Simulation summary

- InAl3P4 [P-43m, cubic], Ti_i center, atomically ordered alloy: r²SCAN (remark: this charge state isn't settled) distance from the Ti atom to its nearest neighbour, P (charge -1) 2.54 Å